r²SCAN+rVV10 predicts that an adatom of W on free-standing monolayer h-BN has an equilibrium charge state at midgap of 0.00 e.